DFT results

| Compound | Space group | System | Method | Remark | Result |
|---|---|---|---|---|---|
| hcp Ru twin boundary with twin plane (43-74) | - | - | r2SCAN | this method missed its lab check; a lower structure may exist | specific grain boundary energy 2.04 J/m2; excess volume per unit interface area 0.19 Å |
| oxygen vacancy with incorporated hydrogen near the interface between amorphous HfO₂ and the amorphous In₃GaZn₂O₈ beneath it | - | in the amorphous HfO₂, 0.1 Å away from interface 1 | HSE06 | one site in one model; the passivant doesn't stay bonded at the defect; this method missed its lab check | isotropic In-115 hyperfine coupling constant of the atom with the largest spin density, charge state +2 5693.5 MHz |
| cubic BAs | F-43m | Fe substitutional on B (Fe_B), q = +1, n_def = 1 × 10²⁰ cm⁻³, no scattering by free carriers | r2SCAN + T-matrix and Boltzmann transport | this method missed its lab check on dopants that give free carriers | kL (T = 200 K) 224 W/m·K; kL (T = 400 K) 140 W/m·K; kL (T = 600 K) 109 W/m·K |
| beta-Si₃N₄ | - | Ta substitutional on Si (Ta_Si), charge state +1 | r2SCAN | - | Ta off-centering distance d_off 0.12 Å |